Ta on the Mo site in MoO$_{3}$ (molybdenum trioxide) (No. 176) was studied in DD-RSH-CAM, where its transition level above valence band (+2/+1) equals 2.55 eV, its transition level below conduction band (+2/+1) equals 3.48 eV, its transition level above valence band (+1/0) equals 2.95 eV, its transition level below conduction band (+1/0) equals 3.08 eV, its transition level above valence band (0/-1) equals 3.59 eV and its transition level below conduction band (0/-1) equals 2.44 eV.
Within hybrid DFT (HSE06), Cu(BF4)2(010) surface (C2/m, no. 12) (terminated by 2 F, with CuB2F4 beneath, from the bulk band edges) is found to have an ionization potential of 10.77 eV.